DFT results

InBiS2 in P21/m, no. 11 was studied in HSE06, where its calculated electronic band gap equals 0.20 eV.
Within r²SCAN+rVV10, Sn3W(PO4)6 in R3 is found to have a V/N of 13.5 A^3/atom.
Within Boltzmann equation in r²SCAN, Ga2Mg3Se6 in R3, no. 146 is found to have a r2SCAN BTE coherent share of κ_lat at 300 K of 2.25 %, a lattice thermal conductivity anisotropy ratio κ_max/κ_min at 300 K (BTE, r2SCAN) of 1.06, a lowest principal lattice thermal conductivity at 300 K from the phonon Boltzmann equation with r2SCAN force constants of 4.38 W/(m·K), a mode-averaged phonon linewidth normalized by frequency at 300 K with the r2SCAN meta-GGA of 1.3 % and an avg. lattice thermal conductivity (LTC) at 300 K with the r2SCAN meta-GGA of 4.47 W/(m·K).
defect chalcopyrite mercury gallium selenide was studied in r2SCAN, where its shear modulus of elasticity equals 21 GPa and its Young's modulus of elasticity equals 53 GPa.
Hf7CeO16 in P1, no. 1 was studied in HSE06, where its calculated band gap in the presence of spin-orbit coupling equals 3.74 eV, its density equals 9.94 g/cm^3 and its energy above the convex hull of competing phases equals 44 meV per atom.
Within r2SCAN, L21 InCu2Gd is found to have a shear modulus of elasticity of 40 GPa and a Young's modulus of elasticity of 105 GPa.
Within optB86b-vdW, dihafnium sulfide in P63/mmc, no. 194 is found to have a V/N of 19.2 A^3/atom.
GaNdSb2 in I-42d, no. 122 was studied in r²SCAN+rVV10, where its density equals 7.19 g/cm^3, its energy above the convex hull of competing phases equals 44 meV per atom and its density of states at the Fermi energy equals 0.22 per eV per atom. Experimentally, GaNdSb2 (tetragonal, I41/amd) has a density of 7.209 g/cm³ (single crystal, calculated from X-ray cell).
Sc2PdAl in Fm-3m was studied in r2SCAN, where its √⟨v_F²⟩ equals 5.54 10⁵ m/s, its plasma frequency along the a axis equals 5.01 eV, its plasma frequency ωp along b equals 5.01 eV and its plasma frequency for light polarized along c equals 5.01 eV.
lithium manganese phosphate in Pnma, no. 62 was studied in r²SCAN+U, where its lowest zone-center optical phonon frequency equals 88 cm^-1.
Cu3KTe3 in P21/m, no. 11 was studied in HSE06, where its heat of formation equals -0.38 eV/atom.
Within r²SCAN, from the optical spectrum, MnErSi in Pnma, no. 62 is found to have an intraband plasma frequency of 1.96 eV.
The (101) surface of Rh4ZnSi2 in P4/mmm was studied in r2SCAN, where its E_vac − EF equals 4.46 eV.
Ni2Lu5Sb in I4/mcm, no. 140 was studied in r2SCAN, where its calculated electronic band gap equals 0.00 eV.
Within PBEsol, NaCl-type hafnium carbide is found to have a phonon-limited resistivity along the most conductive direction at 300 K of 13.35 μΩ cm, an electrical resistivity anisotropy ratio (max/min) of 1.00, a ρph(77 K) from Ziman's resistivity formula of 1.00 μΩ cm, a temperature coefficient of the phonon-limited resistivity at 300 K of 0.513 % per K, a Drude transport lifetime τtr at T = 300 K of 29.1 fs and a DFT-PBEsol intraband plasma frequency of 3.55 eV.
Rh4GeSb3 in Pm, no. 6 was studied in Ziman's formula (on r²SCAN's electron-phonon coupling, with PBEsol's spin-orbit correction), where its phonon-limited TCR at 300 K (r2SCAN, including any SOC correction) equals 0.355 % per K.